Simulation summary

SiO2 on Si(111) (model 2), Si atom (bonded to 4 Si at 2.35 to 2.36 Å; 8.6 Å into the Si from the interface) in a stack
functional: r²SCAN ΔSCF on HSE06 geometries
remark: atoms' shifts narrowly missed their lab check; one small model of the interface; the frozen core made Si's shifts 12% too large in test molecules
core-level Si 2p binding-energy shift (relative to the mean line inside the Si): 0.00 eV